DFT results

We ran DFT (LDA) on orthorhombic Co3IrGa4 in #47 (remark: doubtful: it includes the strain energy of another functional's geometry) and found that its formation energy from the elements is -0.3 eV per atom. We ran PET-OMAD-S (machine-learned potential) on Zr2WVC4 in R3m and found that its formation energy from the elements is -0.6 eV per atom. We ran PET-OMat-S (machine-learned potential) on tetragonal Sr2Pt4Zn3Al in #115 and found that its formation energy from the elements is -0.8 eV per atom. We ran DFT-PBEsol on tetragonal RaPo3 in #127 and found that its formation energy from the elements is -0.7 eV per atom. When orthorhombic Au2AgIn2 in #59 is calculated with WC (remark: doubtful: it includes the strain energy of another functional's geometry), the formation energy from the elements is -0.1 eV per atom. We ran DFT-PBEsol on rhombohedral KNa2YCl6 in #148 and found that its formation energy from the elements is -2.1 eV per atom. When InAlBAs3 in Pm is calculated with DFT-PBEsol, the formation energy from the elements is 0.0 eV per atom. When Rh4CoNi4 in I4/mmm is calculated with DFT-r2SCAN (remark: doubtful: it includes the strain energy of another functional's geometry), the formation energy from the elements is 0.0 eV per atom. When Ti3CoPd2 in P4/mmm is calculated with SOGGA (remark: doubtful: it includes the strain energy of another functional's geometry), the formation energy from the elements is -0.5 eV per atom. We ran r2SCAN+rVV10 on tetragonal V4Al3 in #139 (remark: doubtful: it includes the strain energy of another functional's geometry) and found that its formation energy from the elements is -0.2 eV per atom. We ran DFT-HSE06 on Ba3SiS3O2 in Cmm2 and found that its formation energy from the elements is -2.3 eV per atom. We ran DFT-r2SCAN on rhombohedral CdZn4SeTe4 in #160 and found that its formation energy from the elements is -0.6 eV per atom.